Simulation summary

| formula | space group | theory | plasma frequency [eV] | Fermi-surface rms average of vF [×10⁵ m/s] | resistivity–mean free path product (ρλ) [×10⁻¹⁶ Ω m²] | lowest Drude plasma frequency [eV] | highest plasma frequency ωp in any direction [eV] | resistivity × MFP along the best axis [×10⁻¹⁶ Ω m²] |
|---|---|---|---|---|---|---|---|---|
| HfTi2Pd4As4 | Pm | r2SCAN meta-GGA | 0.81 | 1.81 | 146 | 0.58 | 0.96 | 94.3 |